Simulation summary

r2SCAN meta-GGA run on MgIn2GeN4 (space group #7) finished: elastic shear modulus = 73 GPa, Young's modulus of elasticity = 188 GPa
r2SCAN meta-GGA run on Cu8Ga7TcO16 (space group #1) finished: elastic shear modulus = 35 GPa, Young's modulus of elasticity = 94 GPa
r²SCAN+D4 run on Pa2CCl2 (space group #166) finished: elastic shear modulus = 21 GPa, Young's modulus of elasticity = 54 GPa
r²SCAN+rVV10 run on LiBaMg11 (space group #12) finished: elastic shear modulus = 20 GPa, Young's modulus of elasticity = 50 GPa
r2SCAN meta-GGA run on TbScGe (space group #139) finished: elastic shear modulus = 53 GPa, Young's modulus of elasticity = 129 GPa
r²SCAN+rVV10 run on stannite-type CuZn2GaS4 finished: elastic shear modulus = 37 GPa, Young's modulus of elasticity = 97 GPa
r2SCAN meta-GGA run on CuPdTe4 (space group P2/m) finished: elastic shear modulus = 25 GPa, Young's modulus of elasticity = 66 GPa
r2SCAN meta-GGA run on AgBC4N4 (space group #215) finished: elastic shear modulus = 3 GPa, Young's modulus of elasticity = 9 GPa
r²SCAN+rVV10 run on Pb4Bi2S7 (space group #63) finished: elastic shear modulus = 19 GPa, Young's modulus of elasticity = 50 GPa
r2SCAN meta-GGA run on Be8Al8VSi7N24 (space group #1) finished: elastic shear modulus = 148 GPa, Young's modulus of elasticity = 363 GPa
DFT (PBEsol) run on Sc4Bi3Te (space group Cmmm) finished: elastic shear modulus = 36 GPa, Young's modulus of elasticity = 91 GPa
r2SCAN meta-GGA run on CaNi2Si (space group #194) finished: elastic shear modulus = 43 GPa, Young's modulus of elasticity = 112 GPa
r2SCAN meta-GGA run on W15MoB16 (space group C2) finished: elastic shear modulus = 208 GPa, Young's modulus of elasticity = 523 GPa
r2SCAN meta-GGA run on Fe5Pt6Ge (space group #71) finished: elastic shear modulus = 81 GPa, Young's modulus of elasticity = 215 GPa
r²SCAN+rVV10 run on InGaBr3 (space group #14) finished: elastic shear modulus = 5 GPa, Young's modulus of elasticity = 14 GPa
r2SCAN meta-GGA run on Co5Au3 (space group #65) finished: elastic shear modulus = 62 GPa, Young's modulus of elasticity = 165 GPa